First-principles data

crystal & method & electron barrier height [eV] \\
\hline
Sb(0001)/ZrO$_2$($\bar{1}$11) (baddeleyite type) & r2SCAN+rVV10 with HSE06 band edges & 1.52 \\